Simulation summary

[r2SCAN+rVV10] non-polar orthorhombic (Pbcn) Hf0.5Zr0.5O2 with Sr on 3.12% of the cation sites and Ta on 6.25% of the cation sites, stress-free, one quasi-random Zr15Hf14Ta2SrO64 cell: effective CN of Sr = 6.0, mean Sr bond length = 2.385 Å, effective CN of O = 2.8, mean O bond length = 2.082 Å